Computed values

Q: What does r²SCAN+rVV10 give for one Pd atom on free-standing monolayer 1H-MoS2 with one S vacancy in the upper face (where it lands from above)?
A: The Bader charge of Pd is -0.16 e, the Hirshfeld moment of Pd is 0.00 μB, the net spin moment is 0 μB and the shortest Pd-Mo distance is 2.65 Å.